DFT results

According to G0W0@r2SCAN, In₄LiSr in Immm has a G0W0 electron lifetime at 2 eV of 10.84 fs, an inelastic mean free path (IMFP) of 2 eV electrons from G₀W₀ of 6.3 nm, an inelastic mean free path (IMFP) of 5 eV electrons from G₀W₀ of 1.4 nm, a hot-hole lifetime at 2 eV (G0W0) of 4.4 fs and an inelastic scattering length of holes at 2 eV in the G0W0 approximation of 3.2 nm.